With transition-state theory on r2SCAN+rVV10, we obtain for the reaction AlCl3 → AlCl3* (between the inhibitors) at a full inhibitor layer of butanethiol (bound by BuSH → C4H9S* + ½ H2; 6.1 per nm²), less one molecule per cell, on clean W(110) surface (cell footprint 1.48 nm², gas pressure set to 10 Pa) (remark: not checked against measurements; from a constrained structure, not a true saddle; the inhibitors move aside, over an unknown barrier; the reference layer relaxed to a lower form; the top may be a constrained point on the way into the layer; with estimated vibrations) a log10 of the prefactor of the reaction from the adsorbed state in s⁻¹ at 250 °C of 12.1 and a base-10 logarithm of the unimolecular rate constant from the adsorbed state in s⁻¹ at 250 °C of 3.5.
Calculations on the reaction HfCl4 → HfCl3* + Cl* at a full inhibitor layer of 3-hexyne (bound by hexyne + H* → C6H11*; 2.8 per nm²) on Cu2O(100) with 5.6 bridging OH/nm² (model of native copper oxide) (cell footprint 1.43 nm², gas pressure set to 10 Pa) with transition-state theory on HSE06-D3(BJ)//r2SCAN+rVV10 (remark: not checked against measurements; from a constrained structure, not a true saddle; in the adsorbed product the ligand only bridges to the surface; no saddle was found; the product can fall back, so it assumes a further step that takes 1 s; with estimated vibrations) yield a log₁₀ of the net reaction rate per surface site (s⁻¹) at 150 °C, side reactions ignored of 3.9, a log₁₀ of the net reaction rate per surface site (s⁻¹) at 250 °C, side reactions ignored of 3.2 and a log₁₀ of the net reaction rate per surface site (s⁻¹) at 350 °C, side reactions ignored of 0.8.
Calculations on MoO2Cl2 adsorbed on a full inhibitor layer of (dimethylamino)dimethyl(3,3,3-trifluoropropyl)silane (bound by SiMe2(C2H4CF3)(NMe2) + H* → SiC5H10F3* + C2H7N; 1.8 per nm²) on a-Al2O3 (7.2 OH/nm²) (cell footprint 1.11 nm², gas pressure set to 10 Pa) with transition-state theory on ωB97M-V//r2SCAN+rVV10 (remark: not checked against measurements; one patch of a glass that a learned potential made; the slab has a lower form; with estimated vibrations) yield a base-10 logarithm of the equilibrium fractional coverage of the intact adsorbate at 400 °C, without reactions of -10.2.
Calculations on the reaction O-H* + Hf(MeCp)2Me2 → O-Hf(MeCp)2Me* + CH4 (Hf(MeCp)2Me2 = dimethylbis(methylcyclopentadienyl)hafnium) at a full inhibitor layer of acetylacetone (enol) (bound by Hacac + OH* → C5H7O2* + H2O; 3.3 per nm²), less one molecule per cell, on a-HfO2 (6.7 OH/nm²) (cell footprint 1.19 nm², gas pressure set to 10 Pa) with transition-state theory on ωB97M-V//r2SCAN+rVV10 (remark: not checked against measurements; a surface atom is drawn up, over an unknown barrier; an unconfirmed saddle; one patch of a glass that a learned potential made; with estimated vibrations) yield a log₁₀ of the net reaction rate per surface site (s⁻¹) at 150 °C, side reactions ignored of -18.2, a log₁₀ of the net reaction rate per surface site (s⁻¹) at 250 °C, side reactions ignored of -15.4 and a log₁₀ of the net reaction rate per surface site (s⁻¹) at 350 °C, side reactions ignored of -13.4.
With RPBE//r2SCAN+rVV10, we obtain for the reaction Hf(MeCp)2Me(OMe) → Hf(MeCp)2Me* + OMe* (Hf(MeCp)2Me(OMe) = methoxo(methyl)bis(methylcyclopentadienyl)hafnium) on bare C54 TiSi2(001) surface (1.57 nm² of surface per supercell) (remark: r2SCAN+rVV10 missed its lab check on barriers; the saddle may be that of another motion; the slab has a lower form) a transition-state energy relative to the separated reactants of 1.12 eV and a largest barrier from a minimum on the path itself of 0.63 eV.
With optB88-vdW//r2SCAN+rVV10, we obtain for (tert-butylimido)tris(dimethylamido)tantalum adsorbed on a full inhibitor layer of butanethiol (bound by BuSH → C4H9S* + ½ H2; 6.1 per nm²) on bare Cu(111) (1.48 nm² cell) (remark: not checked against measurements) a ΔE_ads for the molecularly adsorbed state (negative = stable) of -0.82 eV.
With transition-state theory on r2SCAN+rVV10, we obtain for the reaction Ge-H* + B2H6 → Ge-B2H5* + H2 on H-terminated Si0.5Ge0.5(100)-(2×1) (one H per dimer atom) (cell footprint 1.22 nm², gas pressure set to 10 Pa) (remark: this method missed its lab check on sticking probabilities; one random arrangement of the alloy; other bonds change too) an Arrhenius parameter Ea for the rate constant from the adsorbed state at 250 °C of 1.21 eV, a log10 of the prefactor of the reaction from the adsorbed state in s⁻¹ at 250 °C of 12.1, a base-10 logarithm of the unimolecular rate constant from the adsorbed state in s⁻¹ at 250 °C of 0.4, a common logarithm of the rate coefficient for the reverse process (per second) at 250 °C of -0.8 and a log10 of the reaction probability at 250 °C of -13.1.
With transition-state theory on rev-vdW-DF2//r2SCAN+rVV10, we obtain for the reaction CoCp2 → C10H9Co* + H* (by C-H scission, with the H going to the surface's N; CoCp2 = bis(cyclopentadienyl)cobalt) on bare TiN(100) slab (cell footprint 1.16 nm², gas pressure set to 10 Pa) (remark: this method missed its lab check on sticking probabilities; with estimated vibrations) a base-10 logarithm of the unimolecular rate constant from the adsorbed state in s⁻¹ at 250 °C of 2.1.